Computed values

VCs2Cl4F2 (C2/m) | r2SCAN+U+rVV10 | V–F nearest-neighbor distance: 1.78 Å | V–Cl nearest-neighbor distance: 2.35 Å | Cs–F nearest-neighbor distance: 3.24 Å
Ag5SeF2 (Cm) | r²SCAN | light transmittance τ_v of a 10 nm layer: 48 % | hyperbolic spectral bandwidth Δ(ħω): 0.30 eV | average imaginary part of the interband relative permittivity (800–2500 nm): 2.0
CoAuAl2 (P4/mmm) | r²SCAN | incompressibility: 161 GPa
barium strontium silver germanide BaSrAgGe3 (Fmmm) | r²SCAN | plasma frequency ω_p: 1.45 eV | rms Fermi velocity ⟨v_F²⟩^(1/2): 4.05 ×10⁵ m/s | ρλ: 98.2 ×10⁻¹⁶ Ω m² | smallest principal plasma frequency: 1.15 eV | max. plasma freq.: 1.64 eV | product of resistivity and electron mean free path along the most favourable axis: 79.7 ×10⁻¹⁶ Ω m²
Pt3GeBi2 (Cmcm) | r²SCAN | n(Bi 6s) per atom summed over filled states: 1.9 | E_F-referenced center of mass of the occupied Bi 6s partial DOS: -11.02 eV | n(Bi 6p) per atom summed over filled states: 3.0 | E_F-referenced center of mass of the occupied Bi 6p partial DOS: -3.75 eV
NbFe2Ru intermetallic (F-43m) | r²SCAN | saturation magnetisation μ_0M_s: 1.06 T | DOS spin polarization at E_F: 18 %
magnesium tungsten oxide MgWO4 (Pbcn) | r2SCAN shifted to the HSE06 gap | energy at which direct absorption first reaches 1 per micrometre: 4.48 eV | calculated absorption onset relative to the band gap: 0.04 eV | energy at which direct absorption first reaches 10 per micrometre: 4.84 eV | absorption coefficient at 589 nm from direct transitions: 0.00 per μm | ideal solar cell efficiency for a 0.5 μm thick absorber with direct absorption only: 0.0 %
Ba4CaAg intermetallic (C2/c) | r²SCAN | Ba–Ag nearest-neighbor distance: 3.37 Å | Ba–Ca nearest-neighbor distance: 4.05 Å